## barium strontium lutetium oxide BaSr$_{2}$Lu$_{4}$O$_{9}$ (R3)
MACE-MPA-0 (machine-learned potential) results
volume: 15.7 Å³/atom

## Nb-Zr-V compound Nb$_{16}$ZrV (C2/m)
SevenNet-l3i5 (machine-learned potential) results
volume: 18.4 Å³/atom